Formula & Space group & System & Theory & Remark & Conduction band minimum below the vacuum level [eV] & lab value \\
\hline
(0001)-oriented corundum-type diindium trioxide surface & R-3c & 12.3 Å thick layer & DFT (PBEsol) & - & 5.42 & In2O3 (Ia-3): electron affinity 4.5 eV \\
(100)-oriented InGa₄As₅ surface & Imm2 & 4.1 Å thick layer & WC & - & 3.57 & - \\
Ge₂Sb₄SeTe₇ & Cm & 2D form, layer number N = 1 & r2SCAN+rVV10 & doubtful & 4.22 & - \\
(11-20)-oriented Sn₂PbSeTe₂ surface & P3m1 & 4.4 Å thick layer & RPBE & - & 3.44 & - \\